First-principles data

When WTeO6 [P4mm] is calculated with DFT-r2SCAN, the formation energy from the elements is -1.60 eV atom⁻¹.
We ran r²SCAN+rVV10 on Mg6ZnO7 [R-3m] (remark: doubtful: it includes the strain energy of another functional's geometry) and found that its formation energy from the elements is -2.82 eV atom⁻¹.